Computed values

| Formula | Space group | Case | Functional | Remark | Result |
|---|---|---|---|---|---|
| Ti3Co8Al | P3m1 | - | PBEsol | - | DOS within ~0.4 eV of E_F 1.273 states/eV per atom; degree of spin polarisation around E_F -13.17 %; maximum local spin moment 0.539 μ_B |
| C₂₆H₁₂Br₄GaS₁₄ | P2₁/m | -1.6% biaxial strain parallel to (001) | HSE06+D3(BJ) | - | DOS within ~0.4 eV of E_F 0.042 states/eV per atom |
| Mo2Re2S3Te5 | P3m1 | - | PBEsol | - | DOS within ~0.4 eV of E_F 0.497 states/eV per atom; degree of spin polarisation around E_F 4.29 %; maximum local spin moment 0.219 μ_B |
| Pd₄In₃Sn₃ | P1̄ | - | r²SCAN | - | DOS within ~0.4 eV of E_F 0.346 states/eV per atom; energy relative to the P2/c ordering 1.393 meV/atom |
| Au₂ZnO₄ | Fd3̄m | - | PBEsol | doubtful: a missing or small moment may come from starting with too little spin, or none | DOS within ~0.4 eV of E_F 1.057 states/eV per atom |
| Sc₄HfTaCo₆ | I4/mmm | - | HSE12s | - | DOS within ~0.4 eV of E_F 0.418 states/eV per atom; degree of spin polarisation around E_F 17.86 %; maximum local spin moment 1.801 μ_B |
| Ni4AgSe8 | F-43m | - | LDA | - | DOS within ~0.4 eV of E_F 0.621 states/eV per atom |
| Nb₂V₂PdIn | Cmm2 | uniaxially strained by -2.4% along [010] | PBEsol | - | DOS within ~0.4 eV of E_F 0.824 states/eV per atom; E_strain 6.586 meV/atom; applied uniaxial stress (σ > 0 for tension) -5.109 GPa |
| ZrTi4Se10 | P-3m1 | - | LDA | - | DOS within ~0.4 eV of E_F 0.391 states/eV per atom |
| VMo₃B₄ | Cmc2₁ | ordered Cmc21 structure with 50% unlike-atom pairs | r²SCAN | - | DOS within ~0.4 eV of E_F 0.493 states/eV per atom; energy relative to the Pm ordering 4.117 meV/atom |
| Ni2AlIn | Pmma | +3.6% shear strain between [010] and [100] | r²SCAN+SOC | - | DOS within ~0.4 eV of E_F 0.439 states/eV per atom |
| Y₆In₃O₂ | I4/mmm | - | AM05 | - | DOS within ~0.4 eV of E_F 0.570 states/eV per atom |